Calculations on InO(OH) (space group Pmn2<sub>1</sub>) with PBE yield an energy of formation of -1.37 eV per atom.
With r²SCAN, we obtain for PdTlPb<sub>6</sub> (space group Cm) an energy of formation of -0.07 eV per atom.
With r2SCAN+U, we obtain for Sc<sub>2</sub>V<sub>7</sub>O<sub>10</sub> (space group P1) an energy of formation of -2.58 eV per atom.
With r²SCAN, we obtain for La<sub>3</sub>MnSb<sub>2</sub>O<sub>3</sub> (space group P4/nmm) an energy of formation of -2.53 eV per atom.
With r2SCAN+rVV10, we obtain for RaThBr<sub>6</sub> (space group Cmme) an energy of formation of -2.12 eV per atom.
Calculations on MnW<sub>2</sub>Cl<sub>8</sub> (space group P2/m) with r2SCAN+U+rVV10 yield an energy of formation of -1.20 eV per atom.
Calculations on K2PdBr2Cl2 (space group C2) with r²SCAN yield an energy of formation of -1.45 eV per atom.
Calculations on SrZrF<sub>6</sub> (space group Cmme) with PBE0 yield an energy of formation of -4.04 eV per atom.